Computed values

## aqueous cleavage of the Si-N bond of Si(SiH3)(NH2)2-NHSiH3 (a cluster model of silicon-rich nitride) by water (helped by H3PO4), 3 further explicit waters, etchant at 1 mol/L, associative path
r2SCAN-D4/SMD//B3LYP-D4 results
remark: this method missed its lab check; in ωB97M-V/SMD it lies below a neighboring minimum, so is no barrier from that side
ΔG_TS4 relative to the sum of the isolated reactants (H transfer, T = 25 °C): -38.0 kJ/mol

## splitting of SiF3-OGe(OH)3 (model cluster for the oxide of SiGe) at its Si–O bond by HF together with H3O⁺ in aqueous medium, 3 further explicit waters, etchant at 1 mol/L, its parts already together, associative path
ωB97M-V/SMD//B3LYP-D4 results
remark: this method missed its lab check
ΔG(TS4) vs. separated reactants (Si–O cleavage, 25 °C): 26.9 kJ/mol
ΔG of the product complex vs. separated reactants (25 °C): 19.0 kJ/mol

## the aqueous cleavage of the Si-N bond of Si(NH2)3-NHSiH3 (a cluster model of silicon nitride) by water (helped by HF), 3 further explicit waters, etchant at 1 mol/L, associative path
ωB97M-V/C-PCM//B3LYP-D4 results
remark: this method missed its lab check
ΔG(TS4) vs. separated reactants (Si–N cleavage, 25 °C): -1.3 kJ/mol
ΔG of the product complex vs. separated reactants (25 °C): -71.5 kJ/mol

## attack by water, facilitated by aqueous H2PO4⁻, that cleaves the Si–N linkage of a Si(NHSiH3)2(NH2)-NH2 cluster representing silicon nitride, 3 further explicit waters, etchant at 1 mol/L, associative path
PBE0-D3(BJ)/SMD//B3LYP-D4 results
remark: this method missed its lab check; in ωB97M-V/SMD it lies below a neighboring minimum, so is no barrier from that side
ΔG_TS4 relative to the sum of the isolated reactants (H transfer, T = 25 °C): -9.7 kJ/mol

## hydrolytic Si–N scission by liquid H2O in a SiF3-NHSiH3 cluster representing silicon nitride, 3 further explicit waters, in pure water, associative path
DLPNO-CCSD(T)/CBS//B3LYP-D4 plus ωB97M-V/SMD solvation results
remark: this method missed its lab check; no saddle was found, so a constrained structure stands in for it
ΔG(TS4) vs. separated reactants (Si–N cleavage, 25 °C): -0.1 kJ/mol

## H3PO4-assisted hydrolysis of the Si–N bond in SiH(NH2)2-NHSiH3 (a cluster model of H-rich nitride or polysilazane) in aqueous solution, 3 further explicit waters, etchant at 1 mol/L, associative path
LC-ωPBE-D3(BJ)/SMD//B3LYP-D4 results
remark: this method missed its lab check; in ωB97M-V/SMD it lies below a neighboring minimum, so is no barrier from that side
ΔG_TS4 relative to the sum of the isolated reactants (H transfer, T = 25 °C): -55.7 kJ/mol
Gibbs energy of the sixth transition state relative to the separated reactants (H transfer, 25 °C): -36.7 kJ/mol
Gibbs energy of the seventh transition state relative to the separated reactants (H transfer, 25 °C): -29.1 kJ/mol

## the aqueous cleavage of the Si-O bond of Si(OSiH3)2F-OSiH3 (a cluster model of SiO2) by water, 3 further explicit waters, in pure water, associative path
PBE0-D3(BJ)/SMD//B3LYP-D4 results
remark: this method missed its lab check
ΔG(TS4) vs. separated reactants (Si–O cleavage, 25 °C): 56.2 kJ/mol
ΔG of the product complex vs. separated reactants (25 °C): 24.1 kJ/mol

## the aqueous cleavage of the Si-N bond of Si(NH2)2(OH)-NHSiH3 (a cluster model of silicon nitride) by HF with acetic acid, 3 further explicit waters, etchant at 1 mol/L, its parts already together, associative path
PBE0-D3(BJ)/SMD//B3LYP-D4 results
remark: this method missed its lab check
fourth transition-state free energy with respect to infinitely separated reactants (2 hydrogen transfers, 25 °C): -9.0 kJ/mol
ΔG of adduct intermediate IM4 with respect to the separate reactants at 25 °C: -77.2 kJ/mol
Gibbs energy change from the separated reactants to the fifth transition state (Si–N bond rupture) at 25 °C: -54.0 kJ/mol
ΔG of the product complex vs. separated reactants (25 °C): -93.6 kJ/mol

## breaking of the Si-O bond in a cluster model of SiO2, Si(OH)3-OSi(OH)3, by HF with H3O⁺ participation in the aqueous phase, 3 further explicit waters, etchant at 1 mol/L, its parts already together, associative path
PBE0-D3(BJ)/SMD//B3LYP-D4 results
remark: this method missed its lab check; in ωB97M-V/SMD it lies below a neighboring minimum, so is no barrier from that side
ΔG(TS4) vs. separated reactants (Si–O cleavage, 25 °C): 38.1 kJ/mol

## Si–N bond cleavage by HF together with H3O⁺ in the silicon nitride cluster model Si(NH2)3-NHSiF3 in aqueous solution, 3 further explicit waters, etchant at 1 mol/L, its parts already together, associative path
ωB97M-V/C-PCM//B3LYP-D4 results
remark: this method missed its lab check
ΔG‡ of TS4 measured from the separated reactants (Si–F bond-forming step, 25 °C): -55.3 kJ/mol
ΔG of adduct intermediate IM4 with respect to the separate reactants at 25 °C: -174.7 kJ/mol
ΔG‡ of TS5 measured from the separated reactants (2 H transfers, 25 °C): -80.9 kJ/mol
ΔG(INT5, adduct) at 25 °C relative to separated reactants: -96.0 kJ/mol
free-energy change at 25 °C on going from the separated reactants to the sixth transition state (cleavage of the Si-N bond): -98.3 kJ/mol
ΔG of the product complex vs. separated reactants (25 °C): -192.0 kJ/mol

## cleavage of the B–N bond by aqueous F⁻ in the B(OH)2-NHSiH3 cluster model of SiBN, 3 further explicit waters, etchant at 1 mol/L, associative path
r2SCAN-D4/SMD//B3LYP-D4 results
remark: this method missed its lab check
ΔG(TS4) vs. separated reactants (B–N cleavage, 25 °C): 59.7 kJ/mol
ΔG of the product complex vs. separated reactants (25 °C): 8.2 kJ/mol

## the aqueous cleavage of the Si-O bond of SiF3-OAs(OH)2 (a cluster model of arsenic-doped oxide) by acid hydrolysis with H3O⁺, 3 further explicit waters, etchant at 1 mol/L, associative path
ωB97M-V/SMD//B3LYP-D4 results
remark: this method missed its lab check; probably too high, as the hydronium must stay beside the bond
ΔG(TS4) vs. separated reactants (Si–O cleavage, 25 °C): 52.8 kJ/mol
ΔG of the product complex vs. separated reactants (25 °C): 39.9 kJ/mol

## wet-etch step in which H2SO4 in water breaks the Ta-O bond of the Ta2O5 cluster model TaO(OH)2-OTaO(OH)2, 3 further explicit waters, etchant at 1 mol/L, its parts already together, a path on which the metal first binds the new group
LC-ωPBE-D3(BJ)/SMD//B3LYP-D4 results
remark: this method missed its lab check; includes the metal's uptake of water; the metal may hold too few waters; forms with a further bridge, which can be much lower, were left out
ΔG(TS4) vs. separated reactants (Ta–O cleavage, 25 °C): -84.2 kJ/mol
ΔG of the product complex vs. separated reactants (25 °C): -87.0 kJ/mol

## aqueous-phase hydrolysis of the Ge-O linkage by H3O⁺ in the Ge(OH)2F-OGe(OH)3 cluster representing GeO2, 3 further explicit waters, etchant at 1 mol/L, associative path
ωB97M-V/SMD//B3LYP-D4 results
remark: this method missed its lab check; probably too high, as the hydronium must stay beside the bond
ΔG(TS4) vs. separated reactants (Ge–O cleavage, 25 °C): 49.0 kJ/mol
ΔG of the product complex vs. separated reactants (25 °C): 37.5 kJ/mol

## Si–N bond cleavage by HF together with H3O⁺ in the silicon nitride cluster model Si(NHSiH3)(NH2)2-NHSiH3 in aqueous solution, 3 further explicit waters, etchant at 1 mol/L, its parts already together, associative path
ωB97M-V/C-PCM//B3LYP-D4 results
remark: this method missed its lab check
fourth transition-state free energy with respect to infinitely separated reactants (2 hydrogen transfers, 25 °C): -54.8 kJ/mol
ΔG of adduct intermediate IM4 with respect to the separate reactants at 25 °C: -139.5 kJ/mol
Gibbs energy change from the separated reactants to the fifth transition state (Si–N bond rupture) at 25 °C: -102.3 kJ/mol
ΔG of the product complex vs. separated reactants (25 °C): -142.6 kJ/mol

## water-induced Si–O bond scission in aqueous Si(OSiH3)F2-OSiH3 (a molecular model of SiO2), 3 further explicit waters, in pure water, associative path
r2SCAN-D4/SMD//B3LYP-D4 results
remark: this method missed its lab check
ΔG(TS4) vs. separated reactants (Si–O cleavage, 25 °C): 41.7 kJ/mol
ΔG of the product complex vs. separated reactants (25 °C): 20.1 kJ/mol